{"compound": "isolated slab with 6 metal-atom layers built from bulk P21/c HfO₂ in the (-111) orientation", "system": "clean surfaces, 2 Nd substituting for Hf and 1 O vacancy per 44 Å² cell, dopants in the subsurface (second) cation layer", "method": "r2SCAN+rVV10", "remark": "not checked against measurements", "solution energy (taking up hexagonal Nd2O3 and giving off monoclinic HfO2) [eV per Nd]": 0.660, "change on doping in the vacuum-level step (face near the dopants minus far face) [eV]": 0.08}